Calculated properties

Calculations on Nb2MoWSe8 (space group Pmm2, no. 25) with BEEF-vdW yield a calculated energy band gap of 0.00 eV.
With MACE-MPA-0 (machine-learned potential), we obtain for Ti2NbVPt12 (space group I4/mmm) a formation energy per atom of -0.68 eV/atom.
Calculations on CaLaPt4In2 (space group P-6m2) with HSE06 (remark: doubtful: it includes the strain energy of another functional's geometry) yield a formation energy per atom of -0.95 eV/atom.
With HSE06, we obtain for BaPbSrCaTe4 (space group P2/m, no. 10) a formation energy per atom of -1.53 eV/atom.
Calculations on Hf2AsP (space group R3m, no. 160) with PBEsol yield a lowest ω_opt(Γ) (< 0 if imaginary) of 125.0 1/cm.
With HSE06, we obtain for a RuIrCuAl(1 1 0) slab (space group P4mm, no. 99) (slab thickness = 10.1 Å) a calculated energy band gap of 0.00 eV.
With LDA, we obtain for Au8Ag2InGa (space group C2/m, no. 12) (remark: doubtful: it includes the strain energy of another functional's geometry) a mixing enthalpy with respect to Cmmm Au4AgGa and Cmmm Au4AgIn of 2.538 meV per atom.
Calculations on Mn2Fe5Al (space group I4/mmm, no. 139) with PBEsol+DMFT yield a largest persistent d-electron local moment in the paramagnet of 2.256 Bohr magnetons and a maximum instantaneous local moment of a d shell of 2.562 Bohr magnetons.
Calculations on P at the As position (site 3 of 3) in Al6As5Sb (space group P-4m2, no. 115) (1-in-20 replacement) with PBEsol yield a substitution energy E_sub of -0.21 eV.
Calculations on LaCoIn5 (space group P4/mmm, no. 123) with AM05 yield a mean density of states in a window of roughly ±0.4 eV centred on EF of 0.490 states/eV per atom.
Calculations on Y at the Sr position in Sr4SbAs (space group P4/mmm, no. 123) (1-in-16 replacement) with r2SCAN yield an a of 5.354 Å, a cell parameter along the c axis of 7.622 Å, an average nearest-neighbor distance at the 10-coordinate dopant site of 3.549 Å and a ΔV_atom/V_atom of -1.658 %.
With PBEsol, we obtain for a Sr2NiGe(11-20) slab (space group R3m, no. 160) (slab thickness = 8.4 Å) an electron work function of 2.85 eV.